Calculated properties

L10 FeNi | BLYP | density of states within about 0.2 eV of the Fermi level 0.605 states/eV per atom | mean Fermi velocity 4.729 10⁵ m/s | spin polarisation near the Fermi level -39.07 % | largest spin moment on one atom 2.583 μB; vs expt.: Fe0.5Ni0.5 (alloy, Fm-3m): ordered moment 2.6 μB (for Fe, neutron diffraction and magnetometry)
AgCuAl2 in Cm, -0.8% uniaxial strain along [001] | r²SCAN | density of states within about 0.2 eV of the Fermi level 0.301 states/eV per atom | mean Fermi velocity 10.38 10⁵ m/s
W in Im-3m, -4.5% biaxial strain in the (001) plane | r²SCAN | density of states within about 0.2 eV of the Fermi level 0.457 states/eV per atom | mean Fermi velocity 8.793 10⁵ m/s | energy relative to the unstrained cell 134.5 meV/atom | mean in-plane stress, positive in tension -31.44 GPa
MoReSe4 in P-6m2 | LDA | density of states within about 0.2 eV of the Fermi level 0.608 states/eV per atom
NbSSe, freestanding sheet, +1% biaxial strain in its plane | r²SCAN | density of states within about 0.2 eV of the Fermi level 0.956 states/eV per atom | energy relative to the unstrained cell 3.063 meV/atom | mean in-plane stress, positive in tension 1.343 N/m
TaWTe4 in P-6m2 | LDA | density of states within about 0.2 eV of the Fermi level 0.539 states/eV per atom
PdSi in Pm-3m, at 1.5 GPa | PBEsol | density of states within about 0.2 eV of the Fermi level 0.328 states/eV per atom | mean Fermi velocity 9.417 10⁵ m/s
PdNi in R-3m | PBE | density of states within about 0.2 eV of the Fermi level 1.621 states/eV per atom | mean Fermi velocity 2.803 10⁵ m/s | spin polarisation near the Fermi level -78.20 % | largest spin moment on one atom 0.827 μB | energy relative to the C2/m structure 31.30 meV/atom
TiVGeSi3 in C2, +0.8% uniaxial strain along [001] | PBE | density of states within about 0.2 eV of the Fermi level 0.348 states/eV per atom | energy relative to the unstrained cell 0.871 meV/atom | uniaxial stress, positive in tension 2.505 GPa
VNbS4 in Cmmm | LDA | density of states within about 0.2 eV of the Fermi level 0.632 states/eV per atom
Ni2PAs in P-6m2 | PBEsol | density of states within about 0.2 eV of the Fermi level 0.492 states/eV per atom
VMnB2 in Amm2 | r²SCAN | density of states within about 0.2 eV of the Fermi level 0.388 states/eV per atom | mean Fermi velocity 3.190 10⁵ m/s | spin polarisation near the Fermi level 31.32 % | largest spin moment on one atom 2.184 μB